Relaxed structures from a DFT study of MoCp2Cl2 adsorbed on Mo(110) precovered with 9.1 CO per nm²

They can include metastable forms and reference structures, such as a clean host or a free molecule. Learned potentials proposed many of the starting structures, and made any amorphous part.

A slab (C26Cl2H10Mo101O16), relaxed in rev-vdW-DF2 with the first 50 atoms held:
155
Lattice="13.6343 0 0 -4.5448 12.8545 0 0 0 27.5" pbc="T T F"
Mo 0 0 6
Mo 2.727 0 6
Mo 5.454 0 6
Mo 8.181 0 6
Mo 10.907 0 6
Mo -0.909 2.571 6
Mo 1.818 2.571 6
Mo 4.545 2.571 6
Mo 7.272 2.571 6
Mo 9.998 2.571 6
Mo -1.818 5.142 6
Mo 0.909 5.142 6
Mo 3.636 5.142 6
Mo 6.363 5.142 6
Mo 9.089 5.142 6
Mo -2.727 7.713 6
Mo 0 7.713 6
Mo 2.727 7.713 6
Mo 5.454 7.713 6
Mo 8.181 7.713 6
Mo -3.636 10.284 6
Mo -0.909 10.284 6
Mo 1.818 10.284 6
Mo 4.545 10.284 6
Mo 7.272 10.284 6
Mo 0.909 1.286 8.226
Mo 3.636 1.286 8.226
Mo 6.363 1.286 8.226
Mo 9.089 1.286 8.226
Mo 11.816 1.286 8.226
Mo 0 3.856 8.226
Mo 2.727 3.856 8.226
Mo 5.454 3.856 8.226
Mo 8.181 3.856 8.226
Mo 10.907 3.856 8.226
Mo -0.909 6.427 8.226
Mo 1.818 6.427 8.226
Mo 4.545 6.427 8.226
Mo 7.272 6.427 8.226
Mo 9.999 6.427 8.226
Mo -1.818 8.998 8.226
Mo 0.909 8.998 8.226
Mo 3.636 8.998 8.226
Mo 6.363 8.998 8.226
Mo 9.089 8.998 8.226
Mo -2.727 11.569 8.226
Mo 0 11.569 8.226
Mo 2.727 11.569 8.226
Mo 5.454 11.569 8.226
Mo 8.181 11.569 8.226
Mo 5.46 0 10.444
Mo 10.896 0.009 10.431
Mo 12.734 2.541 10.409
Mo 4.565 2.554 10.435
Mo 10.028 2.571 10.438
Mo 0.9 5.135 10.423
Mo 6.352 5.149 10.431
Mo 9.061 5.145 10.448
Mo 2.708 7.717 10.432
Mo 8.183 7.708 10.449
Mo 10.903 7.716 10.439
Mo -3.613 10.263 10.436
Mo -0.893 10.277 10.444
Mo 4.546 10.323 10.431
Mo -1.813 12.847 10.447
Mo 8.169 0.005 10.455
Mo 1.832 2.568 10.463
Mo 7.287 2.582 10.451
Mo 3.627 5.135 10.473
Mo -1.819 5.151 10.468
Mo 0.003 7.702 10.461
Mo 5.446 7.719 10.502
Mo 1.841 10.305 10.455
Mo 7.273 10.277 10.468
Mo 9.082 12.827 10.469
Mo 2.727 3.841 12.585
Mo 5.445 3.844 12.646
Mo 8.183 3.851 12.582
Mo 10.925 3.882 12.561
Mo -0.897 6.423 12.619
Mo 1.801 6.392 12.643
Mo 4.526 6.428 12.596
Mo 6.378 8.985 12.633
Mo 5.425 11.569 12.571
Mo 8.159 11.57 12.566
Mo 0.878 1.274 12.695
Mo 3.623 1.272 12.689
Mo 6.365 1.277 12.693
Mo 9.094 1.314 12.676
Mo 11.798 1.309 12.69
Mo 0.065 3.917 12.664
Mo 10.024 6.41 12.702
Mo 0.876 8.94 12.689
Mo -1.83 8.967 12.695
Mo 3.587 9.004 12.714
Mo 9.102 8.989 12.668
Mo -2.724 11.549 12.683
Mo 0.005 11.532 12.667
Mo 2.675 11.585 12.723
Mo 7.287 6.391 12.761
C 2.737 7.778 14.04
C 8.077 2.049 14.296
C 10.881 2.196 14.28
C 6.172 7.063 14.31
C -0.067 1.842 14.411
C 2.712 1.887 14.396
C 4.609 4.417 14.399
C 8.235 5.643 14.413
C 11.008 6.054 14.432
C 8.209 9.352 14.431
C -3.741 11.985 14.373
C 5.457 1.526 14.495
C 0.321 4.705 14.514
C 0.019 8.624 14.493
C -2.657 9.22 14.537
C -0.745 11.783 14.55
Cl 5.073 10.092 14.599
O 2.436 6.884 14.849
H 9.571 0.235 15.242
Cl 2.476 11.592 15.302
O 7.937 2.413 15.413
O 10.698 2.667 15.35
O 5.82 7.236 15.427
O 2.526 2.157 15.522
O 4.266 4.65 15.492
O 8.425 5.338 15.529
O 11.358 5.939 15.541
O -4.129 12.033 15.482
O 5.282 1.599 15.647
O -0.252 1.964 15.561
O 0.447 4.985 15.636
O -0.116 8.398 15.636
O 7.908 9.485 15.558
O -2.838 9.272 15.687
O -0.961 11.848 15.692
H 7.119 11.661 16.209
H 3.897 7.864 16.313
C 5.17 12.807 16.282
H 1.634 9.248 16.716
C 6.278 12.047 16.779
Mo 4.25 10.895 16.97
C 3.719 8.573 17.111
H 7.95 0.903 17.317
C 2.527 9.3 17.332
C 8.845 0.291 17.374
C 4.681 8.947 18.092
H 5.678 8.528 18.194
C 6.057 11.847 18.154
C 2.704 10.144 18.466
C 4.848 12.531 18.523
H 6.693 11.264 18.817
H 1.949 10.785 18.912
C 4.031 9.884 18.964
H 4.423 12.578 19.521
H 4.457 10.294 19.874
